{"formula": "In₂SbBi", "sg": "#122", "case": "(110) facet, 7.0 Å film", "xc": "HLE16", "ionization energy [eV]": 5.37}
{"formula": "niobium vanadium carbide (Nb₂VC₂)", "case": "(001) film, about 11 Å thick (on the ordered crystal's own axes), with W for the outermost V", "xc": "DFT (r2SCAN)", "E_vac − EF [eV]": 3.48}
{"formula": "sodium indium oxide (Na₅InO₄)", "sg": "#59", "xc": "hybrid DFT (HSE06)", "a [Å]": 7.378, "unit-cell edge length b [Å]": 7.592, "unit-cell parameter c [Å]": 5.460, "density [g/cm^3]": 3.190, "mean NN distance [Å]": 2.184, "minimum distance between any two atoms [Å]": 2.061}
{"formula": "Mg-Hf compound Mg₃Hf₂", "sg": "#166", "case": "W dopant on a Hf site, 1 in 14", "xc": "rMS-RPBEl", "average DOS within approximately ±0.4 eV of the Fermi level [states/eV per atom]": 0.656}
{"formula": "U-Pt-In compound UPtIn", "sg": "#189", "xc": "hybrid DFT (HSE06)", "average DOS within approximately ±0.4 eV of the Fermi level [states/eV per atom]": 0.395, "degree of spin polarisation around EF [%]": 10.27, "maximum site-projected spin moment [μ_B]": 2.019}
{"formula": "Ta₂AlC MAX phase", "case": "Mg dopant on an Al site, 1 in 8", "xc": "HSE12s", "average DOS within approximately ±0.4 eV of the Fermi level [states/eV per atom]": 0.262}
{"formula": "La-In-Ga compound La₄InGa₃", "sg": "#166", "xc": "PET-MAD-S 1.6 (machine-learned potential)", "remark": "without LO-TO splitting", "maximum zone-center phonon frequency (no LO-TO splitting) [cm^-1]": 146}
{"formula": "Mg-Y-Lu-Ni compound MgYLuNi₉", "sg": "#160", "xc": "hybrid DFT (HSE06)", "remark": "doubtful", "magnetic moment per atom [μB per atom]": 0.28}
{"formula": "Ag-Cu-Zn compound AgCu₅Zn₄", "sg": "#123", "case": "(110) facet, 4.2 Å film", "xc": "r²SCAN+rVV10", "remark": "doubtful: the cells may differ in a second way, such as a distortion that only some of them made, so their differences needn't come from the stated change", "E_vac − EF [eV]": 4.53}
{"formula": "AgInTeSe", "sg": "#4", "xc": "DFT (r2SCAN)", "average bond length from Te to its 4 closest atoms [Å]": 2.800, "average bond length from Se to its 4 closest atoms [Å]": 2.658}
{"formula": "YScPd4Sn2", "sg": "R-3m", "xc": "DFT-PBEsol", "elastic modulus C33 [GPa]": 135.6, "elastic modulus C44 [GPa]": 31.52, "Voigt-Reuss-Hill Poisson ratio ν_VRH": 0.380, "polycrystalline longitudinal sound velocity [km s⁻¹]": 4.260, "transverse sound velocity vt of the polycrystalline aggregate [km s⁻¹]": 1.875, "Debye temperature from elastic wave velocities [K]": 240.5}
{"formula": "Ru-Au-Al compound Ru₂AuAl₃", "case": "(110) film, about 11 Å thick (on the ordered crystal's own axes), with In for the outermost Al", "xc": "optPBE-vdW", "calculated energy gap [eV]": 0.00}
{"formula": "silver tin indium selenide (AgSnInSe₃)", "sg": "#63", "xc": "r²SCAN+rVV10", "enthalpy of formation [eV/atom]": -0.45}
{"formula": "yttrium hafnium nitride (Y₅HfN₆)", "sg": "#12", "case": "(010) facet, 10.1 Å film", "xc": "DFT (r2SCAN)", "average DOS within approximately ±0.2 eV of the Fermi level [states/eV per atom]": 0.245}
{"formula": "Zr4MoC4", "sg": "I4/m", "xc": "TASK", "average DOS within approximately ±0.4 eV of the Fermi level [states/eV per atom]": 0.390}
{"formula": "ZnS2C2O6F6", "sg": "R-3", "xc": "DFT (LDA)", "hole effective mass mh* harmonically averaged over directions [m0]": 3.506}
{"formula": "α′-Ag₃In", "sg": "#221", "case": "Bi dopant on an In site, 1 in 8", "xc": "PBEsol+D3(BJ)", "remark": "doubtful: it includes the strain energy of another functional's geometry", "substitutional energy [eV]": 0.74}
{"formula": "Cu3Au-type Ni₃In", "case": "Zr dopant on a Ni site, 1 in 24", "xc": "DFT (r2SCAN)", "substitutional energy [eV]": -0.30}
{"formula": "Co3Cu2", "sg": "Cm", "case": "Au substituting for Cu (next to 10 Co and 2 Cu), 1 in 12", "xc": "DFT (r2SCAN)", "average DOS within approximately ±0.4 eV of the Fermi level [states/eV per atom]": 0.749, "degree of spin polarisation around EF [%]": -64.27, "total spin magnetic moment of the cell [μ_B]": 33.6, "maximum site-projected spin moment [μ_B]": 1.975}
{"formula": "Ni-Co-Pt compound NiCo₂Pt", "sg": "#156", "xc": "DFT (r2SCAN)", "magnetic moment per atom [μB per atom]": 1.16}
{"formula": "Zr5Si3N", "sg": "P63/mcm", "case": "Hf substituting for Zr (8-fold site), 1 in 20", "xc": "AM05", "average DOS within approximately ±0.4 eV of the Fermi level [states/eV per atom]": 0.447}
{"formula": "calcium titanium oxide (CaTi₂O₄)", "sg": "#63", "case": "Ta dopant on a Ti site, 1 in 12", "xc": "hybrid DFT (HSE06)", "substitutional energy [eV]": 2.29}
{"formula": "Sc₅PBi₂As₂", "sg": "#44", "xc": "PET-OMat-S (machine-learned potential)", "enthalpy of formation [eV/atom]": -1.03}
{"formula": "IrAsTe", "sg": "#31", "case": "(100) facet, 13.8 Å film", "xc": "TM", "E_vac − EF [eV]": 4.85}